{"formula": "wurtzite GaAs", "sg": "P63mc", "case": "(11-20) surface, 12.2 Å film", "xc": "RPBE", "electron affinity χ [eV]": 3.63, "experiment": "GaAs (cubic, F-43m): electron affinity = 4.07 eV"}
{"formula": "Hf2N2O", "sg": "I4/mmm", "case": "(101) surface, 7.4 Å film", "xc": "HSE06@PBE", "electron affinity χ [eV]": 1.94}
{"formula": "c-Si", "case": "(110) facet, 7.7 Å film with H-terminated surfaces", "xc": "HSE06@PBE", "electron affinity χ [eV]": 3.27}
{"formula": "HfZrSe4", "sg": "No. 11", "case": "two-dimensional structure, number of layers: 1", "xc": "DFT-LDA", "electron affinity χ [eV]": 5.34}
{"formula": "Janus SnSSe", "sg": "No. 156", "case": "two-dimensional structure, N = 4 layers", "xc": "PBE+D3", "remark": "doubtful", "electron affinity χ [eV]": 5.71}
{"formula": "Ga3PAs2", "sg": "Imm2", "case": "(010) surface, 6.0 Å film", "xc": "DFT-LDA", "electron affinity χ [eV]": 4.86}
{"formula": "LaBa2TaO6", "sg": "No. 12", "case": "(010) facet, film thickness 6.1 Å", "xc": "PW91", "electron affinity χ [eV]": 1.70}
{"formula": "InGaSSe", "sg": "R3m", "case": "sheet, 2 layers", "xc": "PBE+D3(BJ)", "remark": "doubtful", "electron affinity χ [eV]": 4.04}
{"formula": "Mo2SSe3", "sg": "No. 10", "case": "two-dimensional structure, N = 2 layers", "xc": "GGA-PBE", "electron affinity χ [eV]": 4.14}
{"formula": "CdPSe3", "sg": "No. 148", "case": "two-dimensional structure, N = 2 layers", "xc": "HSE", "electron affinity χ [eV]": 4.05}
{"formula": "BaSrBiCl", "sg": "No. 123", "case": "(110) facet, film thickness 6.6 Å", "xc": "r²SCAN", "electron affinity χ [eV]": 2.36}
{"formula": "wurtzite BN", "case": "(11-20) facet, film thickness 7.6 Å", "xc": "revPBE", "electron affinity χ [eV]": 2.47, "experiment": "BN (cubic, F-43m): electron affinity = -0.3 eV"}
{"formula": "RbSbF6", "sg": "No. 148", "case": "(11-20) facet, film thickness 15.5 Å", "xc": "HSEsol", "electron affinity χ [eV]": 3.97}
{"formula": "SrBiS2F", "case": "two-dimensional structure", "xc": "GGA-PBEsol", "electron affinity χ [eV]": 4.38}
{"formula": "PbGeSSe", "sg": "Pmn21", "case": "(110) surface, 7.6 Å film", "xc": "GGA-PBEsol", "electron affinity χ [eV]": 3.66}
{"formula": "PbSnSTe", "sg": "R3m", "case": "(11-20) surface, 8.8 Å film", "xc": "PW91", "electron affinity χ [eV]": 3.67}